Computed values

compound; space group; case; theory; remark; result
elemental silicon; -; substitutional Se dopant paired with a substitutional Sn dopant, M_tot = 0 μ_B at q = +2, M_tot = 1 μ_B at q = +1; DD-r2SCAN; such values missed their lab check; "FWHM at 0 K of the luminescence from electron capture by a centre of charge +2 0.06 eV; spectral width of the emission at T = 0 K (h⁺ capture, initial q = +1) 0.07 eV"
HfZrO4; Pc; Mg on Hf's site next to a vacancy of O, on the O site with 2 Hf + 1 Zr neighbours at a mean 2.11 Å, net spin 1 μB at charge -1 and 0 μB at charge -2, in a metastable form at charge -2; HISS; "the host also self-traps holes; such values missed their lab check"; spectral width of the emission at T = 0 K (h⁺ capture, initial q = -2) 0.52 eV
4H-SiC; P63mc; Ge on Si's site next to a vacancy of C, on the hexagonal site of Si and the quasi-cubic site of C, net spin 1 μB at charge +1 and 0 μB at charge 0; r2SCAN meta-GGA; such values missed their lab check; "FWHM at 0 K of the luminescence from electron capture by a centre of charge +1 0.37 eV; spectral width of the emission at T = 0 K (h⁺ capture, initial q = 0) 0.40 eV"
zinc-blende boron nitride; -; C substitutional on B, M_tot = 1 μ_B at q = 0, M_tot = 0 μ_B at q = -1; DD-r2SCAN; "one charge is never the lowest (negative U); such values missed their lab check"; spectral width of the emission at T = 0 K (h⁺ capture, initial q = -1) 0.85 eV